Calculated properties

DFT-r2SCAN run on TaW4CrN6 [P-6m2] finished: formation energy = -0.44 eV/atom
MACE-MPA-0 (machine-learned potential) run on YInOSe2 [P4/nmm] finished: formation energy = -1.82 eV/atom
vdW-DF-cx run on CoSnH6 [R-3] (remark: doubtful: it includes the strain energy of another functional's geometry) finished: formation energy = 0.20 eV/atom
DFT-PBEsol run on Ni2B [P6_3/mmc] finished: formation energy = -0.14 eV/atom [measured: Ni2B (tetragonal, I4/mcm): formation enthalpy -63.8 kJ/mol (298 K)]